Calculated properties

With r2SCAN, we obtain for a single bismuth impurity atom in gamma′-Cu₃Al (remark: it replaces Al; with a chemical potential of -0.69 eV for the replaced atom) a solution energy relative to the elemental solute of 1.85 eV.
With r2SCAN, we obtain for the tetragonal Sc₂CoIn(1 0 0) surface (P4/mmm) (outermost layer half a layer of Sc, subsurface CoIn) an electron work function of 3.03 eV.
Calculations on a N monovacancy in monoclinic ScAl₇N₈ (Cm) (position 2a, x/a = 0.76, y/b = 0, z/c = 0.65) with HSE06 (remark: further charges may be stable) yield a transition level ε(0/-1) measured from the VBM of 4.30 eV, a transition level ε(0/-1) measured down from the CBM of 1.08 eV, a transition level ε(-1/-2) measured from the VBM of 5.08 eV and a transition level ε(-1/-2) measured down from the CBM of 0.30 eV.
With r²SCAN+rVV10, we obtain for the rhombohedral TiS₂(0001) surface (R-3m) (outermost layer S, subsurface Ti) a surface formation energy of 0.11 J m-2.